Simulation summary

AlN(10-10), with one NH2 on each top Al and one H on each top N, those unreacted N-H bonds that were held in place (12 per cell) around the step N-H* + SiMe3(NMe2) → N-SiMe3* + HNMe2, 0.9 nm² cell
functional: finite-field PBEsol
remark: not checked against measurements; each bond is taken as a local mode
ΣI_IR of their stretches (before the step, E ∥ surface normal): 96 km/mol

hydroxylated α-Al2O3(0001) (15.3 bridging OH/nm²), those unreacted O-H bonds that were held in place (13 per cell) around the step O-H* + MoOCl4 → O-MoOCl3* + HCl, 1.4 nm² surface cell
functional: finite-field PBEsol
remark: not checked against measurements; the product may have lower forms; each bond is taken as a local mode
post-reaction IR intensity summed over their stretching modes, with the field perpendicular to the surface: 98 km/mol

otherwise H-passivated (110) surface of Si, those unreacted Si-H bonds that were held in place (9 per cell) around the step SiH2CH3* → SiH* + CH4(g) (at two bonded surface atoms (Si-SiH2CH3 and Si-H)), 1.3 nm² surface cell
functional: finite-field PBEsol
remark: not checked against measurements; the product may have lower forms; each bond is taken as a local mode
post-reaction IR intensity summed over their stretching modes, with the field perpendicular to the surface: 47 km/mol

α-cristobalite SiO2(101) with 4.9 NH2 per nm², those unreacted N-H bonds that were held in place (10 per cell) around the step N-H* + Hf(NEtMe)4 → N-Hf(NEtMe)3* + HNEtMe, 1.6 nm² cell
functional: finite-field PBEsol
remark: not checked against measurements; one of several forms of this termination; the product may have lower forms; each bond is taken as a local mode
post-reaction IR intensity summed over their stretching modes, with the field perpendicular to the surface: 38 km/mol

Ge(100)-(2×1) with 0.5 ML OH and 0.5 ML H (one of each on every dimer, OH all on one side of the row), those unreacted O-H bonds that were held in place (2 per cell) around the step O-H* + Hf(NMe2)4 → O-Hf(NMe2)3* + HNMe2, 1.3 nm² surface cell
functional: finite-field PBEsol
remark: not checked against measurements; another conformer than in r2SCAN+rVV10; each bond is taken as a local mode
ΣI_IR of their stretches (before the step, E ∥ surface normal): 30 km/mol